Simulation summary

r2SCAN+rVV10 gives C$_{8}$H$_{7}$N$_{3}$OS (space group P2$_{1}$/c, no. 14) a N 2p PDOS per atom integrated over occupied states of 3.2, an occupied N 2p band centre relative to the VBM of -4.57 eV, a S 3p PDOS per atom integrated over occupied states of 3.7 and an occupied S 3p band centre relative to the VBM of -3.20 eV. DFT (r2SCAN) gives YNi$_{2}$Al (space group Pmmn, no. 59) an Y 4d PDOS per atom integrated over occupied states of 2.1, a normalized first moment of the occupied Y 4d projected density of states about E$_{F}$ of -2.48 eV, a Ni 3d PDOS per atom integrated over occupied states of 8.9, a normalized first moment of the occupied Ni 3d projected density of states about E$_{F}$ of -1.99 eV, an Al 3p PDOS per atom integrated over occupied states of 2.5 and a normalized first moment of the occupied Al 3p projected density of states about E$_{F}$ of -3.00 eV.